Simulation summary

formula	symmetry	case	functional	electron-phonon coupling λ
Sc₃ZrC₃O	#221	-	linear response in PBEsol	0.44
Hf₆CN₅	#12	-	linear response in r2SCAN	0.59
B2 FeSi	-	-	linear response in r2SCAN	0.06
Y3Ni2Be2Si4	Immm	spin-orbit: if heavy	linear response in r2SCAN	0.31
Sc-Re-Tc compound Sc₂ReTc₃	#194	-	linear response in r2SCAN	1.17
Ti-V-Tc compound TiVTc₂	#123	-	linear response in r2SCAN	0.36
In₃O₂ (indium oxide)	#166	spin-orbit: if heavy	linear response in r2SCAN	0.60
Y₂Ta₃Ge₄ (yttrium tantalum germanide)	#14	-	linear response in r2SCAN	0.33
ScZrNb₃C₃N₂	#160	spin-orbit: if heavy	linear response in r2SCAN	1.02
Pd-Pb-Bi compound PdPb₂Bi₂	#129	-	linear response in r2SCAN	1.59
Zr₅N₄ (zirconium nitride)	#87	spin-orbit: if heavy	linear response in r2SCAN	0.81
Mg₅B₆O₂	#166	spin-orbit: if heavy	linear response in r2SCAN	0.62
Ti₂Nb₂C₃Cl₂	#164	spin-orbit: if heavy	linear response in r2SCAN	0.77
Mg₃B₅C	#187	-	linear response in PBEsol	0.45
Ti₈CN₇	#225	-	linear response in r2SCAN	0.62
Sc₄TiTaMo₄C₁₀	#160	-	linear response in r2SCAN	1.78
Ti₄SiN₃	#166	-	linear response in r2SCAN	0.55
ScNi₂B₂C	#139	-	linear response in PBEsol	0.92